First-principles data

crystal	symmetry	system	functional	remark	result
ordered Sn0.5Ge0.25Si0.25	Pmm2, No. 25	-	PBEsol	-	bulk modulus 56 GPa
L12 AuCu3	Pm-3m	(111) surface, 8.6 Å film	LDA	-	surface energy 1.92 J/m2
rock-salt HfC	Fm-3m	(110) surface, 13.0 Å film	r²SCAN	-	density of states within about 0.2 eV of the Fermi level 0.262 states/eV per atom
SrPb3S2Se2	R-3m, No. 166	Ba substituting for Sr (Ba_{Sr}), on 1 of 4 sublattice sites	HSE06	-	calculated widest gap near the Fermi level 1.250 eV; calculated gap between filled and empty levels 1.250 eV
α-Sr2VO4	I4/mmm	(001) surface, 19.1 Å film	PBE	-	magnetic moment 0.12 μB/atom
CdHfRe2Fe2	Pm	-	r²SCAN	doubtful: it includes the strain energy of another functional's geometry	formation energy 0.08 eV/atom
strontium palladium arsenide (SrPd2As2)	P4/nmm, No. 129	neutral Pd antisite on the As site (Pd_{As}) (5-fold site), 30-atom supercell, elemental reference states	PBE	-	formation energy 1.43 eV
Ag	Fm-3m	(111) surface, 12.0 Å film	LDA	-	density of states within about 0.2 eV of the Fermi level 0.260 states/eV per atom
AgTeSe2	I4/mmm	-	revPBE+D3(BJ)	-	elastic Debye temperature 238.2 K
BiSbSeTe2	C2/m, No. 12	-	HSE06@PBE	-	calculated band gap 0.46 eV
NiSi	Pmmn	(100) surface, 7.4 Å film	SevenNet-0 (machine-learned potential)	doubtful	surface energy 1.22 J/m2
CdZnTe2	Pmn21	-	PET-MAD-S 1.6+D3(BJ) (machine-learned potential)	-	volume 31.1 Å³/atom